α-cristobalite SiO2(101) with 4.9 single silanols per nm², O atom (in Cl3HOV; bonded to H and V; donating an H bond to O) of the adsorbed product of the step O-H* + VOCl3 → O-VCl3(OH)*, coverage 0.61 per nm² by HSE06 ΔSCF on r²SCAN+rVV10 geometries (remark: not checked against measurements; the product may have lower forms) => O 1s binding energy shift relative to O bonded to V in gas-phase VOCl3 -0.80 eV
clean hexagonal La2O3(0001), surface O atom (bonded to O and 3 La; 1.4 Å below the adsorbate-free surface's top heavy atom) beside reacted F2 (split into 2 × F (on La)), θ = 0.83 nm⁻² by HSE06 ΔSCF on r²SCAN+rVV10 geometries (remark: its lab check passed, but had no case like this; the substrate's O line converged slowly; other products may be lower; a little less sure, as it converged slowly) => O 1s relative binding energy (substrate line set to zero) 3.18 eV
amorphous Ga-Zn mixed oxide with a molar Ga-to-Zn ratio of 1:5, hydroxyl's O at interstitial H (charge +1) by r²SCAN ΔSCF (remark: a learned potential made the glass; without the cell's charged background, about 0.2 eV higher per unit of positive charge; some sites include a lasting rearrangement of the glass) => O 1s core-level shift (CLS) averaged over 28 sites and referenced to the mean O binding energy in the defect-free film 1.48 eV, O 1s binding energy minus its mean over O atoms in the defect-free film, lowest of 28 sites 0.54 eV, highest O 1s core-level shift among 28 sites, relative to the mean O 1s binding energy of the defect-free film 2.24 eV, O 1s core-level binding energy shift relative to the O average in the defect-free film, averaged over the 5 sites bonded to 1 Ga and 2 Zn 1.99 eV, mean O 1s core-level binding-energy shift over the 19 sites bonded to 3 Zn (relative to the O mean in the defect-free film) 1.41 eV
bare diamond(100), with symmetric dimers (2×1), O atom (bonded to C, and to C of the surface) of intact adsorbed acetic acid, coverage 0.99 per nm² by r²SCAN ΔSCF on r²SCAN+rVV10 geometries (remark: not checked against measurements; a lower magnetic state wasn't used; at best metastable, as a reacted form is lower) => O 1s binding energy shift relative to O bonded to C in gas-phase AcOH -0.98 eV, ΔBE_initial(O 1s) vs. O bonded to C in AcOH(g) 1.30 eV, final-state term of ΔBE(O 1s) vs. gas-phase AcOH (reference O bonded to C) -2.28 eV
m-phase HfO2(001) contacted on both sides by TaC(001), O atom (bonded to 2 Hf at 1.96 to 1.98 Å with an angle of 107°; 2.3 Å from the defect's centre; 3.4 Å into the monoclinic HfO2(001) from the electrode's outer plane) at an O vacancy (2.1 Å into the monoclinic HfO2(001) from the electrode's outer plane) in a stack by r²SCAN ΔSCF (remark: atoms' shifts narrowly missed their lab check; one small model of the interface; the stack has a lower, rebuilt form; atoms move off their sites) => O 1s CLS vs. the same atom with the defect absent -0.73 eV
amorphous Ga-Zn mixed oxide with a molar Ga-to-Zn ratio of 1:1, O atom (neighbours Ga at 1.86 Å (which has 4 O), Ga at 1.89 Å (4 O), Zn at 1.97 Å (4 O)), non-defective cell, melt-quench realization 8 by HSE06 ΔSCF on r²SCAN geometries (remark: not checked against measurements; a learned potential made the glass) => core-electron binding energy shift ΔCEBE of O 1s from the O mean in the defect-free film 0.42 eV
amorphous In-Ga mixed oxide with a molar In-to-Ga ratio of 1:1, O atom (neighbours Ga at 1.85 Å (which has 4 O), In at 2.10 Å (5 O), In at 2.18 Å (6 O); 3.98 Å from the defect) at an O vacancy (charge +2; the missing O was bonded to 3 Ga; nearest metals Ga at 2.0 Å, Ga at 2.2 Å, Ga at 2.3 Å, Ga at 3.2 Å and In at 3.5 Å) by r²SCAN ΔSCF (remark: not checked against measurements; a learned potential made the glass; without the cell's charged background, about 0.2 eV higher per unit of positive charge) => core-electron binding energy shift ΔCEBE of O 1s from the O mean in the defect-free film -0.15 eV
amorphous In-Ga mixed oxide with a molar In-to-Ga ratio of 1:5, O atom (of a hydroxyl; neighbours Ga at 1.88 Å (which has 5 O), Ga at 1.88 Å (4 O); H at 0.971 Å; 0.97 Å from the defect) at interstitial H (charge +1; as a hydroxyl; nearest metals Ga at 2.4 Å, Ga at 2.5 Å, Ga at 2.7 Å, Ga at 2.7 Å and In at 3.5 Å) by HSE06 ΔSCF on r²SCAN geometries (remark: a learned potential made the glass; includes a lasting rearrangement of the glass; without the cell's charged background, about 0.2 eV higher per unit of positive charge) => core-electron binding energy shift ΔCEBE of O 1s from the O mean in the defect-free film 2.01 eV
a-Ta2O5 functionalized with OH at 4.7 groups/nm², O atom (in C2H6AlO; bonded to H and Al) of the adsorbed product of the step O-AlEt2* + H2O → O-AlEt(OH)* + C2H6 (earlier: AlEt3 monomer binds at O-H and loses Et as C2H6), θ = 0.79 nm⁻² by r²SCAN ΔSCF on r²SCAN+rVV10 geometries (remark: not checked against measurements; one small patch, and a learned potential made the glass; the surface is metastable, as it has a lower form; the product may have lower forms) => oxygen 1s core-electron binding energy shift (ΔCEBE) from O bonded to 2 H in gaseous H2O -4.78 eV, initial-state contribution to the O 1s core-level shift relative to O bonded to 2 H in gas-phase H2O -2.28 eV, core-hole screening part of the O 1s CLS relative to O coordinated to 2 H in an isolated H2O molecule -2.50 eV
monoclinic HfO2 (P21/c), C on O's site next to La on Hf's site, charge -1, on the O site with 4 Hf at 2.14 to 2.25 Å, atom: O with 2 Hf at 1.98 to 2.08 Å and 1 La at 2.30 Å, 2.3 Å from the defect by PBEsol ΔSCF on r²SCAN geometries (remark: such values missed their lab check) => O 1s XPS chemical shift vs. the equivalent site in the defect-free crystal -0.68 eV, O 1s core-level binding energy shift relative to the average over O sites in the perfect crystal -0.92 eV
amorphous Ga-Zn mixed oxide with a molar Ga-to-Zn ratio of 2:1, O atom (neighbours Ga at 1.81 Å (which has 4 O), Ga at 1.84 Å (5 O), Zn at 2.06 Å (4 O)), non-defective cell, melt-quench realization 8 by r²SCAN ΔSCF (remark: not checked against measurements; a learned potential made the glass) => core-electron binding energy shift ΔCEBE of O 1s from the O mean in the defect-free film -0.10 eV
amorphous oxide with a metal composition of In:Ga:Zn = 2:3:1, O atom (neighbours Ga at 1.92 Å (which has 4 O), Ga at 1.95 Å (5 O), In at 2.19 Å (6 O), Zn at 2.39 Å (4 O); 2.42 Å from the defect) at interstitial H (charge -1; as H on metal; nearest metals Zn at 1.7 Å, Ga at 2.0 Å, In at 2.2 Å, In at 2.3 Å and Zn at 2.9 Å) by LAK ΔSCF on r²SCAN geometries (remark: not checked against measurements; a learned potential made the glass; usually not the lowest form at this charge; without the cell's charged background, about 0.2 eV higher per unit of positive charge) => core-electron binding energy shift ΔCEBE of O 1s from the O mean in the defect-free film -0.23 eV
amorphous In-Zn oxide (In:Zn = 1:5), O atom (neighbours Zn at 1.95 Å (which has 4 O), Zn at 2.02 Å (5 O), Zn at 2.06 Å (5 O), In at 2.29 Å (4 O); 2.26 Å from the defect) at an O vacancy with one H 4.0 Å away (charge -1; as H on metal; the missing O was bonded to 4 Zn; the metals nearest to the vacant site are In at 1.9 Å, Zn at 2.0 Å, Zn at 2.0 Å, Zn at 2.0 Å and In at 3.2 Å) by HSE06 ΔSCF on r²SCAN geometries (remark: not checked against measurements; a learned potential made the glass; it may ionize in a larger cell; metals trap two of the electrons, and in HSE06 such forms are almost never as stable as charge +1; without the cell's charged background, about 0.2 eV higher per unit of positive charge) => core-electron binding energy shift ΔCEBE of O 1s from the O mean in the defect-free film -0.83 eV
amorphous In-Ga mixed oxide with a molar In-to-Ga ratio of 1:2, O atom (neighbours Ga at 1.81 Å (which has 4 O), Ga at 1.88 Å (5 O), In at 2.14 Å (6 O)), non-defective cell, melt-quench realization 6 by HSE06 ΔSCF on r²SCAN geometries (remark: not checked against measurements; a learned potential made the glass) => core-electron binding energy shift ΔCEBE of O 1s from the O mean in the defect-free film -0.38 eV
amorphous HfO2 film on amorphous SiO2, O atom (bonded to 2 Si at 1.69 to 1.71 Å and 1 Hf at 2.40 Å; 3.3 Å from the defect's centre; 1.5 Å into the amorphous SiO2 from the interface) at interstitial O (charge -2; 1.4 Å into the amorphous SiO2 from the interface) in a stack by PBEsol ΔSCF on HSE06 geometries (remark: atoms' shifts narrowly missed their lab check; one small model of the interface; includes a wider rearrangement of the stack) => O 1s CLS vs. the same atom with the defect absent -0.34 eV, O 1s initial-state shift referenced to the same atom without the defect -0.43 eV, contribution of final-state screening to the oxygen 1s XPS shift compared with the same atom without the defect 0.09 eV
TiN(001)/m-HfO2(010)/TiN(001) stack with 7.5 extra O atoms per nm², O atom (bonded to 1 H at 1.01 Å, 1 Ti at 2.05 Å and 2 Hf at 2.33 to 2.34 Å; bonded to the added H; 2.2 Å into the monoclinic HfO2(010) from the electrode's outer plane) at H on O's site (2.0 Å into the monoclinic HfO2(010) from the electrode's outer plane) in a stack by PBEsol ΔSCF on r²SCAN geometries (remark: atoms' shifts narrowly missed their lab check; one small model of the interface; includes a wider rearrangement of the stack; atoms move off their sites; the shift's zero is unsure by a few tenths of an eV) => oxygen 1s core-electron binding energy relative to its average between 3 and 5.5 Å from the metal in defect-free monoclinic HfO2(010) 0.37 eV, initial-state binding-energy shift ΔE_init of O 1s w.r.t. the site average in pristine m-HfO2(010) at a distance of 3 to 5.5 Å from the metal 0.47 eV, screening part of the O 1s XPS chemical shift, measured from the mean line position 3–5.5 Å away from the metal in (010)-oriented monoclinic HfO2 with the defect absent -0.10 eV
hydroxylated β-Ga2O3(010) (5.8 terminal OH/nm², 5.8 bridging OH/nm²), O atom (in C2H5O; bonded to C, and to Ga of the surface; accepting an H bond from O) of the adsorbed product of the step OH* + EtOH → OEt* + H2O, θ = 0.73 nm⁻² by HSE06 ΔSCF on r²SCAN+rVV10 geometries (remark: not checked against measurements; the product may have lower forms) => ΔBE of O 1s vs. O bonded to H and C in gas-phase C2H5OH -2.72 eV
bare Si(111), with adatoms and rest atoms (2×2), O atom (in C5H7O2; bonded to C, and to Si of the surface; one of 2 alike) of reacted acetylacetone (enol) (split into C5H7O2 (on Si) and H (on Si)), θ = 0.65 nm⁻² by r²SCAN ΔSCF on r²SCAN+rVV10 geometries (remark: not checked against measurements; the real surface's full reconstruction is left out; other products may be lower; less sure, as electrons probably drifted into a level that the hole pulls down) => O 1s binding energy shift relative to O bonded to C in gas-phase acetylacetone 0.43 eV, screening contribution to the O 1s CLS vs. O bonded to C in gas-phase acacH -2.25 eV
amorphous oxide with a metal composition of In:Ga:Zn = 2:1:2, O atom (of a hydroxyl; neighbours Zn at 1.99 Å (which has 4 O), Ga at 2.05 Å (6 O), Zn at 2.08 Å (5 O); H at 0.969 Å; 0.97 Å from the defect) at interstitial H (charge +1; as a hydroxyl; nearest metals Zn at 2.3 Å, Ga at 2.5 Å, Zn at 2.5 Å, In at 2.7 Å and Ga at 2.9 Å) by r²SCAN ΔSCF (remark: a learned potential made the glass; without the cell's charged background, about 0.2 eV higher per unit of positive charge) => core-electron binding energy shift ΔCEBE of O 1s from the O mean in the defect-free film 1.37 eV
SiO2/Al0.25Ga0.75N stack with interfaces on the polar Al0.25Ga0.75N faces, O atom (bonded to 1 Si at 1.63 Å and 2 Ga at 1.93 to 2.06 Å; 1.8 Å from the defect's centre; 0.6 Å into the amorphous SiO2 from the interface at the metal face (0001) of Al0.25Ga0.75N) at a Ga dangling bond (backed by three N) with added F (charge 0; at the interface at the metal face (0001) of Al0.25Ga0.75N) in a stack by HSE06 ΔSCF (remark: atoms' shifts narrowly missed their lab check; one small model of the interface; the passivant doesn't stay bonded at the defect; the defect has rebonded away from its first site) => O 1s core-level shift with respect to the mean binding energy in the interior of a-SiO2 without the defect -0.74 eV
amorphous oxide with a metal composition of In:Ga:Zn = 3:2:1, O atom (of a hydroxyl; neighbours Ga at 1.86 Å (which has 5 O), Ga at 2.02 Å (5 O); H at 1.054 Å; 1.05 Å from the defect) at an O vacancy with two H 2.1 and 4.1 Å away (charge +2; as one H on metal and a hydroxyl; the missing O was bonded to 1 In and 2 Ga; the metals nearest to the vacant site are Ga at 2.4 Å, In at 2.5 Å, Ga at 2.6 Å, In at 3.2 Å and In at 3.3 Å) by LAK ΔSCF on r²SCAN geometries (remark: a learned potential made the glass; without the cell's charged background, about 0.2 eV higher per unit of positive charge) => core-electron binding energy shift ΔCEBE of O 1s from the O mean in the defect-free film 1.09 eV